Computed values

When β-Al0.25Ga1.75O3/β-Al1.25Ga0.75O3 grown on β-AlGaO3(010) is calculated with a dielectric-dependent hybrid+SOC, the band offset CBM(β-Al1.25Ga0.75O3) − CBM(β-Al0.25Ga1.75O3) is 1.10 eV, the theoretical E_g(β-Al0.25Ga1.75O3) is 5.47 eV and the theoretical E_g(β-Al1.25Ga0.75O3) is 6.67 eV. When Si0.46875Ge0.53125/Si0.78125Ge0.21875 grown on Si(001) is calculated with HSE06+SOC, the band offset CBM(Si0.78125Ge0.21875) − CBM(Si0.46875Ge0.53125) is -0.124 eV, the band offset VBM(Si0.46875Ge0.53125) − VBM(Si0.78125Ge0.21875) is 0.322 eV, the theoretical E_g(Si0.46875Ge0.53125) is 0.758 eV and the theoretical E_g(Si0.78125Ge0.21875) is 0.956 eV. We ran HSE06+SOC on In0.3125Ga0.6875P/ZnSe0.75Te0.25 grown on Ge(110) (remark: this method failed a lab check: barrier for electrons) and found that its band offset CBM(ZnSe0.75Te0.25) − CBM(In0.3125Ga0.6875P) is -0.00426 eV. When In0.375Ga0.625As0.875Sb0.125/In0.125Ga0.875As0.625Sb0.375 grown on InP(001) is calculated with HSE06+SOC, the band offset CBM(In0.125Ga0.875As0.625Sb0.375) − CBM(In0.375Ga0.625As0.875Sb0.125) is 0.258 eV, the band offset VBM(In0.375Ga0.625As0.875Sb0.125) − VBM(In0.125Ga0.875As0.625Sb0.375) is -0.164 eV, the theoretical E_g(In0.375Ga0.625As0.875Sb0.125) is 0.502 eV and the theoretical E_g(In0.125Ga0.875As0.625Sb0.375) is 0.596 eV. We ran HSE06+SOC on In0.5625Ga0.4375As/InAs0.8125P0.1875 grown on InP(001) and found that its band offset CBM(InAs0.8125P0.1875) − CBM(In0.5625Ga0.4375As) is -0.0554 eV, its band offset VBM(In0.5625Ga0.4375As) − VBM(InAs0.8125P0.1875) is -0.0349 eV, its theoretical E_g(In0.5625Ga0.4375As) is 0.601 eV and its theoretical E_g(InAs0.8125P0.1875) is 0.511 eV. When InAs/Al0.4375Ga0.5625As0.25Sb0.75 grown on InP(001) is calculated with HSE06+SOC, the band offset CBM(Al0.4375Ga0.5625As0.25Sb0.75) − CBM(InAs) is 1.18 eV, the band offset VBM(InAs) − VBM(Al0.4375Ga0.5625As0.25Sb0.75) is -0.341 eV, the theoretical E_g(InAs) is 0.319 eV and the theoretical E_g(Al0.4375Ga0.5625As0.25Sb0.75) is 1.15 eV. When MgS/ZnS0.25Se0.75 grown on GaAs(001) is calculated with HSE06+SOC, the band offset CBM(ZnS0.25Se0.75) − CBM(MgS) is -0.556 eV, the band offset VBM(MgS) − VBM(ZnS0.25Se0.75) is -1.55 eV, the theoretical E_g(MgS) is 4.53 eV and the theoretical E_g(ZnS0.25Se0.75) is 2.42 eV. When Al0.0625Ga0.9375As0.5625Sb0.4375/In0.4375Al0.0625Ga0.5As on InP(001) is calculated with HSE06+SOC, the band offset CBM(In0.4375Al0.0625Ga0.5As) − CBM(Al0.0625Ga0.9375As0.5625Sb0.4375) is -0.364 eV, the band offset VBM(Al0.0625Ga0.9375As0.5625Sb0.4375) − VBM(In0.4375Al0.0625Ga0.5As) is 0.351 eV, the theoretical E_g(Al0.0625Ga0.9375As0.5625Sb0.4375) is 0.764 eV and the theoretical E_g(In0.4375Al0.0625Ga0.5As) is 0.751 eV.